Computed values

Task: estimate the HSE06 result for Li2CaPbCl6 (R3) (+1.5% axial strain in the [0001] direction).
Answer: volume 24.8 Å³/atom